Compound & Space group & expt. & Theory & Result \\
\hline
NTiZr$_{2}$ & P6$_{3}$/mmc & - & r²SCAN & D$_{calc}$ 6.03 g cm⁻³; energy above the convex hull of competing phases 156 meV per atom; E$_{coh}$ per atom 6.13 eV/atom; Fermi-level density of states 0.66 per eV per atom \\
Ge8Se7S & P-1 & - & r2SCAN+rVV10 & D$_{calc}$ 5.18 g cm⁻³; energy above the convex hull of competing phases 30 meV per atom; E$_{coh}$ per atom 3.62 eV/atom \\
C$_{4}$Ti$_{2}$V$_{3}$ & C2/m & - & r²SCAN & D$_{calc}$ 5.33 g cm⁻³; energy above the convex hull of competing phases 43 meV per atom; E$_{coh}$ per atom 6.73 eV/atom; Fermi-level density of states 0.42 per eV per atom \\
As$_{2}$Se$_{3}$ & R$\bar{3}$m & As2Se3 (monoclinic, P21/c): density 4.85 g/cm³ (single crystal, 293 K) & r2SCAN+D4 & D$_{calc}$ 5.53 g cm⁻³; energy above the convex hull of competing phases 43 meV per atom \\
ScZrAs2 & R-3m & - & r²SCAN & D$_{calc}$ 5.84 g cm⁻³; energy above the convex hull of competing phases 14 meV per atom; E$_{coh}$ per atom 5.32 eV/atom; Fermi-level density of states 0.43 per eV per atom \\
cubic double perovskite Ba$_{2}$FeO$_{6}$Re & - & - & r²SCAN & D$_{calc}$ 7.79 g cm⁻³; energy above the convex hull of competing phases -20 meV per atom; E$_{coh}$ per atom 5.75 eV/atom; Fermi-level density of states 0.29 per eV per atom \\
AlPS$_{2}$Se$_{2}$ & C2 & - & r2SCAN+rVV10 & D$_{calc}$ 2.94 g cm⁻³; energy above the convex hull of competing phases 21 meV per atom; E$_{coh}$ per atom 3.70 eV/atom \\
Lu$_{2}$O$_{5}$Ti & Ama2 & - & r²SCAN & D$_{calc}$ 7.13 g cm⁻³; energy above the convex hull of competing phases 63 meV per atom; E$_{coh}$ per atom 7.08 eV/atom \\